{"formula": "YBiO4", "sg": "P2/c", "case": "(001) face, terminated by O over O and YBi, from the bulk band edges", "xc": "r2SCAN meta-GGA", "conduction band minimum below the vacuum level [eV]": 5.9}
{"formula": "LiYW2O8", "sg": "P2/c", "case": "(100) face, terminated by O over a half layer of Li and O, from the bulk band edges", "xc": "r2SCAN meta-GGA", "conduction band minimum below the vacuum level [eV]": 3.5}